Calculated properties

PbGeS2 (P21/m, monoclinic)
functional: HSE06
calculated min. direct gap: 1.20 eV

Dy5Pd2In (P4/mmm, tetragonal)
functional: r²SCAN
volume per atom: 25 Å³ per atom

Hf2HgC (P63/mmc, hexagonal), (10-12) face
functional: r2SCAN+rVV10
surface energy per unit area: 2.3 J m⁻²

AlRhF6 (R-3)
functional: r²SCAN
D_calc: 4.56 g/cc
energy above the lowest-energy combination of other phases: 39 meV per atom
atomisation energy per atom: 4.59 eV/atom